Computed values

With PET-OMat-S (machine-learned potential), we obtain for Cd4S4SnTe (space group R3m, #160) a cell volume per atom of 23 Å³/atom. Calculations on ReV2 (space group P-3m1, #164) with DFT-r2SCAN yield an enthalpy of formation of -0.4 eV per atom. Calculations on Nb2Ru (space group P-3m1) with MACE-MPA-0 (machine-learned potential) yield a cell volume per atom of 17 Å³/atom. With DFT-r2SCAN, we obtain for In2Al3As3P2 (space group Imm2) (at 8 GPa) an ε(0) of 10. With DFT-r2SCAN, we obtain for Co3Mo2Ti3V3W (space group Imm2, #44) an average distance between W and its 8 nearest neighbours of 2.605 angstrom. With DFT (LDA), we obtain for B3CY2 (space group Imm2, #44) an enthalpy of formation of -0.6 eV per atom. Calculations on AuCuHf (space group P4/nmm, #129) (with the lattice vectors of HfPdCu) with DFT-HSE06 yield a calculated electronic band gap of 0.0 eV. Calculations on ordered CsCd0.5Zn0.5F3 (space group Fm-3m, #225) with GAM (remark: doubtful) yield a directional harmonic mean hole mass ⟨1/mh*⟩⁻¹ of 1.287 m0. With DFT-PBEsol, we obtain for AsBaBrMg (space group P4/nmm, #129) (-2% equibiaxial strain in (110)) (remark: doubtful) a one-third of the trace of the high-frequency dielectric tensor of 7.396 and a polarization-averaged long-wavelength refractive index of 2.720. With DFT-r2SCAN, we obtain for GaSiTi (space group Cmcm, #63) (under uniaxial strain of +0.8% in the [010] direction) (remark: without LO-TO splitting) a highest Γ-point phonon frequency of 403 cm⁻¹. Calculations on ordered InP0.25As0.25Sb0.5 (space group P-42m, #111) with SG4 yield a cell volume per atom of 30 Å³/atom. With DFT-PBEsol, we obtain for CaY2Te3 (space group P-3m1) (remark: without LO-TO splitting) a highest Γ-point phonon frequency of 186 cm⁻¹. Calculations on Ba3S7Ti2 (space group I4/mmm, #139) (under an applied pressure of 0.5 GPa) with DFT (LDA) yield a density of states within about 0.4 eV of the Fermi energy of 0.270 states/eV per atom. With DFT-r2SCAN, we obtain for AsGa5InP5 (space group P3m1, #156) an electron band mass of 0.20 m0. With PET-OMAD-S (machine-learned potential), we obtain for CdZn6Te7 (space group R3m) an elastic stiffness coefficient c44 of 18.88 GPa, a Hill-averaged Poisson ratio of 0.305, an isotropic aggregate VP of 3.624 km/s, a transverse wave speed cT in a polycrystalline solid of 1.918 km/s and a Debye characteristic temperature from elastic data of 208.1 K. With MACE-MPA-0 (machine-learned potential), we obtain for CO3Zr4 (space group Pm-3m, #221) an enthalpy of formation of -2.1 eV per atom.